Computed values

r²SCAN run on amorphous gallium zinc oxide with an atomic Ga:Zn ratio of 1:1, 13 non-hydroxyl O atoms (those within 4 Å of the defect) at interstitial H (charge +1; as a hydroxyl; nearest metals Ga at 2.4 Å, Zn at 2.4 Å, Ga at 2.7 Å, Ga at 2.7 Å and Zn at 2.9 Å) (remark: not checked against measurements; a learned potential made the glass; includes a lasting rearrangement of the glass; without the cell's charged background, about 0.2 eV higher per unit of positive charge) finished: mean initial-state ΔEB(O 1s) relative to the same atoms with no defect = 0.14 eV
r²SCAN run on amorphous In-Ga oxide (In:Ga = 1:5), 19 non-hydroxyl O atoms (those within 4 Å of the defect) at an O vacancy holding two H (charge +2; as one H on metal and a hydroxyl; the missing O was bonded to 1 In and 2 Ga; nearest metals Ga at 1.8 Å, Ga at 1.9 Å, In at 2.3 Å, Ga at 3.1 Å and Ga at 3.3 Å) (remark: not checked against measurements; a learned potential made the glass; without the cell's charged background, about 0.2 eV higher per unit of positive charge) finished: mean initial-state ΔEB(O 1s) relative to the same atoms with no defect = 0.17 eV
r²SCAN run on amorphous Ga2O3, 13 O atoms (those within 4 Å of the defect) at an O vacancy (charge +2; the missing O was bonded to 3 Ga; nearest metals Ga at 2.1 Å, Ga at 2.1 Å, Ga at 2.2 Å, Ga at 3.1 Å and Ga at 3.1 Å) (remark: not checked against measurements; a learned potential made the glass; without the cell's charged background, about 0.2 eV higher per unit of positive charge) finished: mean initial-state ΔEB(O 1s) relative to the same atoms with no defect = 0.46 eV
r²SCAN run on amorphous indium gallium oxide with an atomic In:Ga ratio of 2:1, 13 O atoms (those within 4 Å of the defect) at an O vacancy holding one H (charge +1; as H on metal; the missing O was bonded to 1 In and 2 Ga; nearest metals Ga at 1.8 Å, Ga at 2.0 Å, In at 2.6 Å, In at 3.3 Å and In at 3.3 Å) (remark: not checked against measurements; a learned potential made the glass; without the cell's charged background, about 0.2 eV higher per unit of positive charge) finished: mean initial-state ΔEB(O 1s) relative to the same atoms with no defect = 0.11 eV
r²SCAN run on amorphous In-Ga-Zn oxide (In:Ga:Zn = 2:3:1), 12 non-hydroxyl O atoms (those within 4 Å of the defect) at interstitial H (charge +1; as a hydroxyl; nearest metals Zn at 2.5 Å, In at 2.7 Å, Zn at 2.7 Å, In at 2.8 Å and Ga at 3.1 Å) (remark: not checked against measurements; a learned potential made the glass; includes a lasting rearrangement of the glass; without the cell's charged background, about 0.2 eV higher per unit of positive charge) finished: mean initial-state ΔEB(O 1s) relative to the same atoms with no defect = 0.06 eV
r²SCAN run on amorphous indium gallium oxide with an atomic In:Ga ratio of 1:2, 13 O atoms (those within 4 Å of the defect) at an O vacancy (charge 0; the missing O was bonded to 3 Ga; nearest metals Ga at 1.5 Å, Ga at 1.5 Å, Ga at 2.4 Å, Ga at 3.0 Å and Ga at 3.0 Å) (remark: not checked against measurements; a learned potential made the glass) finished: mean initial-state ΔEB(O 1s) relative to the same atoms with no defect = 0.02 eV
r²SCAN run on amorphous In-Zn oxide (In:Zn = 1:1), 11 non-hydroxyl O atoms (those within 4 Å of the defect) at interstitial H (charge +1; as a hydroxyl; nearest metals Zn at 2.5 Å, Zn at 2.6 Å, Zn at 2.6 Å, In at 2.6 Å and In at 2.8 Å) (remark: not checked against measurements; a learned potential made the glass; without the cell's charged background, about 0.2 eV higher per unit of positive charge) finished: mean initial-state ΔEB(O 1s) relative to the same atoms with no defect = 0.06 eV
PBEsol on HSE06 geometries run on amorphous HfO2 film on amorphous In3GaZn2O8, model's 20 O atoms bonded to four Hf in the amorphous HfO2 in a stack (remark: atoms' shifts narrowly missed their lab check; one small model of the interface) finished: ⟨ΔEB⟩ of O 1s (initial state, zero at the mean line inside the amorphous HfO2) = 0.19 eV, min. initial-state O 1s CLS (vs. a-HfO2 interior average) = -0.24 eV, O 1s ΔBE_max (initial state, vs. a-HfO2 interior mean) = 0.66 eV
r²SCAN run on amorphous In-Ga-Zn oxide (In:Ga:Zn = 5:1:6), 11 non-hydroxyl O atoms (those within 4 Å of the defect) at interstitial H (charge +1; as a hydroxyl; nearest metals Ga at 2.6 Å, In at 2.7 Å, In at 2.8 Å, In at 2.9 Å and Zn at 3.3 Å) (remark: not checked against measurements; a learned potential made the glass; without the cell's charged background, about 0.2 eV higher per unit of positive charge) finished: mean initial-state ΔEB(O 1s) relative to the same atoms with no defect = 0.11 eV
r²SCAN run on amorphous gallium zinc oxide with an atomic Ga:Zn ratio of 2:1, 11 O atoms (those within 4 Å of the defect) at interstitial H (charge -1; as H on metal; nearest metals Ga at 1.6 Å, Zn at 1.8 Å, Zn at 3.0 Å, Ga at 3.4 Å and Ga at 3.4 Å) (remark: not checked against measurements; a learned potential made the glass; usually not the lowest form at this charge; without the cell's charged background, about 0.2 eV higher per unit of positive charge) finished: mean initial-state ΔEB(O 1s) relative to the same atoms with no defect = -0.21 eV
r²SCAN run on amorphous In-Zn oxide (In:Zn = 5:1), 102 O atoms, defect-free, quenched sample 3 (remark: not checked against measurements; a learned potential made the glass) finished: average initial-state chemical shift in O 1s binding energy for the 7 atoms coordinated to 2 In and 1 Zn, with respect to the mean over all oxygen atoms = -0.27 eV, average initial-state chemical shift in O 1s binding energy for the 6 atoms coordinated to 2 In and 2 Zn, with respect to the mean over all oxygen atoms = 0.04 eV, mean initial-state O 1s BE shift of the 19 atoms with 3 In nearest neighbors (vs. the overall O mean) = -0.28 eV, average initial-state chemical shift in O 1s binding energy for the 16 atoms coordinated to 3 In and 1 Zn, with respect to the mean over all oxygen atoms = 0.18 eV, mean initial-state O 1s BE shift of the 47 atoms with 4 In nearest neighbors (vs. the overall O mean) = 0.08 eV, average initial-state chemical shift in O 1s binding energy for the 4 atoms coordinated to 1 In and 3 Zn, with respect to the mean over all oxygen atoms = 0.18 eV
r²SCAN run on amorphous In-Ga-Zn oxide (In:Ga:Zn = 1:4:1), 12 O atoms (those within 4 Å of the defect) at interstitial H (charge -1; as H on metal; nearest metals In at 1.9 Å, In at 2.1 Å, Ga at 2.8 Å, In at 3.0 Å and Ga at 3.0 Å) (remark: not checked against measurements; a learned potential made the glass; usually not the lowest form at this charge; without the cell's charged background, about 0.2 eV higher per unit of positive charge) finished: mean initial-state ΔEB(O 1s) relative to the same atoms with no defect = -0.15 eV
r²SCAN run on amorphous In2O3, 13 O atoms (those within 4 Å of the defect) at an O vacancy holding one H (charge +1; as H on metal; the missing O was bonded to 4 In; nearest metals In at 2.0 Å, In at 2.3 Å, In at 2.4 Å, In at 2.8 Å and In at 4.0 Å) (remark: not checked against measurements; a learned potential made the glass; without the cell's charged background, about 0.2 eV higher per unit of positive charge) finished: mean initial-state ΔEB(O 1s) relative to the same atoms with no defect = 0.11 eV
r²SCAN run on amorphous indium zinc oxide with an atomic In:Zn ratio of 2:1, 15 O atoms (those within 4 Å of the defect) at an O vacancy holding two H (charge 0; as two H on metals; the missing O was bonded to 2 In and 2 Zn; nearest metals Zn at 2.1 Å, In at 2.3 Å, In at 2.5 Å, In at 3.0 Å and Zn at 3.3 Å) (remark: not checked against measurements; a learned potential made the glass; includes a lasting rearrangement of the glass) finished: mean initial-state ΔEB(O 1s) relative to the same atoms with no defect = -0.06 eV
r²SCAN run on amorphous indium gallium oxide with an atomic In:Ga ratio of 3:1, 13 O atoms (those within 4 Å of the defect) at an O vacancy holding one H (charge +1; as H on metal; the missing O was bonded to 3 In and 1 Ga; nearest metals In at 2.1 Å, In at 2.1 Å, Ga at 2.4 Å, In at 2.6 Å and In at 3.6 Å) (remark: not checked against measurements; a learned potential made the glass; without the cell's charged background, about 0.2 eV higher per unit of positive charge) finished: mean initial-state ΔEB(O 1s) relative to the same atoms with no defect = 0.04 eV
r²SCAN run on amorphous In-Ga-Zn-O (In:Ga:Zn = 1:3:6), 10 non-hydroxyl O atoms (those within 4 Å of the defect) at interstitial H (charge +1; as a hydroxyl; nearest metals Zn at 2.3 Å, Zn at 2.4 Å, Ga at 2.5 Å, Zn at 2.6 Å and Ga at 2.7 Å) (remark: not checked against measurements; a learned potential made the glass; without the cell's charged background, about 0.2 eV higher per unit of positive charge) finished: mean initial-state ΔEB(O 1s) relative to the same atoms with no defect = 0.14 eV